Calculated properties

formula  case  method  remark  mean length of the stretching bonds [Å]
Q³ α-cristobalite SiO2(101) surface (4.9 SiOH nm⁻²)  band of the O-H stretch of weakly hydrogen-bonded OH bonded to Si (one mode per cell) at the reacting site after the step O-H* + Si(nPr)(OMe)3 → O-Si(OMe)3* + C3H8, 1.6 nm² cell  PBEsol  the product may have lower forms  0.981